Simulation summary

| compound | case | method | remark | result |
|---|---|---|---|---|
| a single Al adatom on Si(100)-(2×1), with one H on each dimer atom | including any reaction with the surface | rev-vdW-DF2 | the same calculation in r2SCAN+rVV10 missed its lab check; it reacts with the surface, and a lower structure may well be missing | binding energy relative to the free atom (positive = bound) 1.20 eV |
| reaction IrCp(CO)2* → Ir(cyclo[CCHCHCHCH])(CO)2* + H* on Si-terminated IrSi(011) (axes b < a < c) | - | harmonic transition-state theory on optB88-vdW//rev-vdW-DF2 | the same calculation in rev-vdW-DF2 missed its lab check on barriers | log10 k_fwd (s⁻¹) at 200 °C 6.4; log10 k_fwd (s⁻¹) at 300 °C 7.7; log10 k_fwd (s⁻¹) at 400 °C 8.7; common logarithm of the rate constant of the back reaction in s⁻¹ per site, at 300 °C and unit coverages 2.9; reactive sticking coefficient at 300 °C (log10) 0.0 |